DFT results

Compound  Symmetry  Functional  Result
ScGa2AlS6  C2/c  r2SCAN meta-GGA  Sc 3d electron count per atom (filled states) 1.5; Ga 4s electron count per atom (filled states) 0.9; normalized first moment of the occupied Ga 4s projected density of states about the VBM -8.04 eV; Ga 4p electron count per atom (filled states) 1.6; Al 3p electron count per atom (filled states) 1.7; S 3p electron count per atom (filled states) 4.7
Cs3PuS3  No. 2  r²SCAN+rVV10  Cs 5p electron count per atom (filled states) 5.9; normalized first moment of the occupied Cs 5p projected density of states about the VBM -9.30 eV; Pu 6d electron count per atom (filled states) 2.2; Pu 5f electron count per atom (filled states) 5.3; normalized first moment of the occupied Pu 5f projected density of states about the VBM -0.86 eV; S 3p electron count per atom (filled states) 4.9